compound	case	functional	remark	result
pristine Cu(111)	reaction Co(CO)3(NO) → Co(CO)2(NO)* + CO* at a full inhibitor layer of aniline (bound by aniline → C6H6N* + ½ H2; 5.4 per nm²), 1.48 nm² cell	optB88-vdW//r2SCAN+rVV10	not checked against measurements; a surface atom is drawn up, over an unknown barrier; an unconfirmed saddle	saddle-point energy relative to the isolated reactants 1.76 eV; reaction barrier from the adsorbed state 2.15 eV; change in transition-state energy due to the inhibitor (inhibited − uninhibited, most favorable site on each) 2.20 eV
a-SiO2 slab with 4.1 surface OH per nm²	reaction O-H* + Ru(acac)2(CO)2 → O-Ru(acac)(CO)2* + Hacac (Ru(acac)2(CO)2 = bis(acetylacetonato)dicarbonylruthenium) at a full inhibitor layer of (dimethylamino)trimethylsilane (bound by SiMe3(NMe2) + H* → SiC3H9* + C2H7N; 2.8 per nm²), less one molecule per cell,, 1.45 nm² cell, gas at 10 Pa	transition-state theory on HSE06-D3(BJ)//r2SCAN+rVV10	not checked against measurements; crowded by its periodic images; from a constrained structure, not a true saddle; one patch of a glass that a learned potential made; the slab has a lower form; the top may be a constrained point on the way into the layer; with estimated vibrations	Arrhenius activation energy E_a with the adsorbed state as initial state, T = 250 °C 1.02 eV; log10 of the first-order rate constant for reaction of the adsorbed species, in s⁻¹, at 250 °C 1.2
a-Al2O3 slab with 7.2 surface OH per nm²	reaction O-[C8H11O2Si]* + MoO2Cl2 → O-MoOCl2(O[C8H11O2Si])* at a full inhibitor layer of trimethoxy(phenyl)silane (bound by SiPh(OMe)3 + H* → SiC8H11O2* + CH4O; 1.8 per nm²), 1.11 nm² cell, gas at 10 Pa	transition-state theory on optB88-vdW//r2SCAN+rVV10	not checked against measurements; a higher saddle may lie on the way; an unconfirmed saddle; one patch of a glass that a learned potential made; the slab has a lower form; with estimated vibrations	log10 of the first-order rate constant for reaction of the adsorbed species, in s⁻¹, at 400 °C 10.9
pristine Ru(0001)	bis(cyclopentadienyl)dimethylhafnium adsorbed on a full inhibitor layer of trimethoxy(propyl)silane (bound by Si(nPr)(OMe)3 → SiC6H15O3* + ½ H2; 1.9 per nm²), 1.57 nm² cell	optB88-vdW//r2SCAN+rVV10	not checked against measurements	molecular adsorption energy (negative if bound) -0.84 eV
bare TiN(100)	reaction [C2H5S]* + Ru(tmm)(CO)3 → [C2H5S]Ru(tmm)(CO)2* + CO (Ru(tmm)(CO)3 = tricarbonyl(trimethylenemethane)ruthenium) at a full inhibitor layer of diethyl disulfide (bound by Et2S2 → 2 C2H5S*; 2.8 per nm²), 1.78 nm² cell, gas at 10 Pa	transition-state theory on optB88-vdW//r2SCAN+rVV10	not checked against measurements; a higher saddle may lie on the way; from a constrained structure, not a true saddle; with estimated vibrations	log10 of the reactive sticking probability at 250 °C -25.6
a-HfO2 slab with 6.7 surface OH per nm²	reaction O-H* + HfCpCl3 → O-HfCl3* + CpH (HfCpCl3 = trichloro(cyclopentadienyl)hafnium) at a full inhibitor layer of acetylacetone (enol) (bound by Hacac + OH* → C5H7O2* + H2O; 3.3 per nm²), less one molecule per cell,, 1.19 nm² cell, gas at 10 Pa	transition-state theory on rev-vdW-DF2//r2SCAN+rVV10	not checked against measurements; one patch of a glass that a learned potential made; with estimated vibrations	log10 of the net turnover frequency in s⁻¹ at 150 °C, neglecting competing reactions -14.8; log10 of the net turnover frequency in s⁻¹ at 250 °C, neglecting competing reactions -12.3; log10 of the net turnover frequency in s⁻¹ at 350 °C, neglecting competing reactions -10.6
pristine W(110)	reaction [C3H2N2]H* + Hf(NMe2)4 → [C3H2N2]Hf(NMe2)3* + HNMe2 (Hf(NMe2)4 = tetrakis(dimethylamido)hafnium) at a full inhibitor layer of imidazole (bound by imidazole → C3H3N2* + ½ H2; 6.1 per nm²), 1.48 nm² cell	optB88-vdW//r2SCAN+rVV10	not checked against measurements	saddle-point energy relative to the isolated reactants 0.53 eV; reaction barrier from the adsorbed state 1.39 eV; final-state energy with products adsorbed, relative to reactants at infinite separation 0.53 eV; reaction energy from the separated reactants to the separated products 0.36 eV
wz-CoO(0001) with 5.7 bridging OH nm⁻², as a model of the native oxide on cobalt	reaction C4H9O3P* + H* → C4H10 + O3P* at a full inhibitor layer of butylphosphonic acid (bound by BuPO3H2 → PC4H10O3* + H*; 2.8 per nm²), 1.40 nm² cell	optB88-vdW//r2SCAN+rVV10	r2SCAN+rVV10 missed its lab check on layers' densities and losses; other bonds change too; this method nearly closes the oxide's gap	activation barrier 2.81 eV
pristine Rh(111)	tricarbonyl(trimethylenemethane)ruthenium adsorbed, 0.99 nm² cell	rev-vdW-DF2//r2SCAN+rVV10	this method missed its lab check on desorption; its electronic state is in doubt; r2SCAN+rVV10's magnetism here may be an artefact	molecular adsorption energy (negative if bound) -2.85 eV
pristine Mo(110)	triisobutylaluminium adsorbed on a full inhibitor layer of aniline (bound by aniline → C6H6N* + ½ H2; 2.6 per nm²), less one molecule per cell,, 1.54 nm² cell	r2SCAN+rVV10	-	minimum Al(molecule)–Mo(surface) distance 2.98 Å; Al height of the precursor above the pristine layer's top heavy atom 0.4 Å; adsorbate net charge from Bader analysis -0.29 e
pristine Pt(111)	reaction [C4H9O3P]H* + MoO2Cl2 → [C4H9O3P]MoO2Cl* + HCl at a full inhibitor layer of butylphosphonic acid (bound by BuPO3H2 → PC4H10O3* + ½ H2; 4.8 per nm²), 1.67 nm² cell, gas at 10 Pa	transition-state theory on rev-vdW-DF2//r2SCAN+rVV10	not checked against measurements; a chelated product may be lower; with estimated vibrations	log10 k_r (reverse reaction, k_r in s⁻¹) at 400 °C 12.4
NH2- and H-passivated Si(100)-(2×1) with one of each on every dimer and the NH2 groups lined up on a single side of the row	reaction Si-H* + RuO4 → Si-(RuO4·H)*, 1.18 nm² cell, gas at 10 Pa	transition-state theory on optB88-vdW//r2SCAN+rVV10	r2SCAN+rVV10 missed its lab check on sticking probabilities; a lower path may exist; a lower, reacted state exists; an electron probably moves on adsorption	Arrhenius activation energy E_a with the adsorbed state as initial state, T = 250 °C 0.08 eV; log10 of the first-order rate constant for reaction of the adsorbed species, in s⁻¹, at 250 °C 11.3